Calculated properties

| compound | space group | functional | result | lab value |
|---|---|---|---|---|
| KBaSbS4 | P21/m | r2SCAN+rVV10 | hole mass (along b) 0.28 m_e; hole mass (along a) 40 m_e | - |
| BiCa2FeO6 | C2/m | r2SCAN+U | hole mass (at 4° from the normal to the bc plane) 0.72 m_e; hole mass (along b) 1.5 m_e; hole mass (at 4° from c) 1.5 m_e | - |
| OsC3O3I2 | C2/m | r2SCAN+rVV10 | hole mass (at 6° from a) 3.2 m_e; hole mass (along b) 10 m_e; hole mass (at 6° from the normal to the ab plane) 19 m_e | - |
| Br3FrTi | C2/m | r2SCAN+U+rVV10 | hole mass (along a) 7.5 m_e; hole mass (along b) 22 m_e | - |
| Sc2SiO4(CO3) | P-1 | r²SCAN | hole mass (at 25° from [110]) 3.0 m_e; hole mass (at 17° from c) 11 m_e; hole mass (at 8° from [1−10]) 19 m_e | - |
| Cu2O4Y | I41/a | r²SCAN | hole mass (in the ab plane) 6.9 m_e; hole mass (along c) 3.7 m_e | - |
| TlNiInCl6 | P312 | r2SCAN+U+rVV10 | hole mass (in the ab plane) 1.6 m_e; hole mass (along c) 0.69 m_e | - |
| C7H6BrNO | P212121 | r2SCAN+rVV10 | hole mass (along b) 1.1 m_e; hole mass (along a) 2.6 m_e; hole mass (along c) 14 m_e | - |
| calcium acetylide-III | C2/m | r²SCAN | hole mass (at 6° from c) 2.5 m_e; hole mass (at 6° from the normal to the bc plane) 3.8 m_e; hole mass (along b) 8.7 m_e | - |
| AcKO8S2 | P-1 | r²SCAN | hole mass (at 7° from the normal to the bc plane) 5.8 m_e; hole mass (at 15° from [01−1]) 20 m_e | - |
| CaCl6Zn2 | C2/m | r2SCAN+rVV10 | hole mass (along b) 0.97 m_e; hole mass (at 2° from [101]) 15 m_e; hole mass (at 10° from [10−1]) 46 m_e | - |
| Pt(NH3)2(NO2)2 | C2/m | r2SCAN+rVV10 | hole mass (normal to the ab plane) 1.6 m_e; hole mass (along a) 5.4 m_e; hole mass (along b) 13 m_e | - |
| AlGaN2 | I-42d | r²SCAN | hole mass (in the ab plane) 1.2 m_e; hole mass (along c) 1.2 m_e | - |
| Ag4Mn3O8 | R32 | r2SCAN+U | hole mass (in the ab plane) 4.5 m_e; hole mass (along c) 2.9 m_e | - |
| Ca11Si9As16 | P1 | r²SCAN | hole mass (at 6° from [110]) 1.6 m_e; hole mass (at 7° from [1−10]) 5.0 m_e | - |
| CsI4KMn | P21/m | r2SCAN+U+rVV10 | hole mass (along b) 0.64 m_e; hole mass (normal to the bc plane) 6.7 m_e; hole mass (along c) 12 m_e | - |
| C26H46O4 | P-1 | r2SCAN+rVV10 | hole mass (at 2° from a) 5.8 m_e; hole mass (at 4° from b) 42 m_e | - |
| Cs2F12Mg3Mo | C2/m | r2SCAN+U | hole mass (along c) 17 m_e | - |
| Cl8Ga3Tl | C2/m | r2SCAN+rVV10 | hole mass (at 15° from c) 2.8 m_e; hole mass (along b) 4.8 m_e; hole mass (at 15° from the normal to the bc plane) 7.2 m_e | - |
| BC4KO8 | Cmcm | r²SCAN | hole mass (along b) 6.7 m_e; hole mass (along a) 14 m_e; hole mass (along c) 15 m_e | - |
| Li3Sc2NpS6 | C2/m | r²SCAN | hole mass (along b) 3.2 m_e; hole mass (at 5° from the normal to the bc plane) 5.0 m_e; hole mass (at 5° from c) 17 m_e | - |
| PbTe | Cmcm | r2SCAN+rVV10 | hole mass (along a) 0.11 m_e; hole mass (along c) 0.19 m_e; hole mass (along b) 1.9 m_e | PbTe (halite, Fm-3m): hole mass 0.2 m_e (300 K) |
| Np2Rb2Se6Sn | C2/m | r2SCAN+rVV10 | hole mass (along b) 3.1 m_e; hole mass (along a) 7.3 m_e | - |
| AgF6KNa | C2 | r²SCAN | hole mass (along [10−1]) 20 m_e | - |